{"formula": "ordered Na₀.₇₅Li₀.₂₅F", "sg": "Pm3̄m, no. 221", "xc": "r²SCAN", "shear modulus [GPa]": 39, "Young's modulus [GPa]": 95}
{"formula": "BaSmPt₄", "sg": "F4̄3m, no. 216", "xc": "r²SCAN", "shear modulus [GPa]": 48, "Young's modulus [GPa]": 129}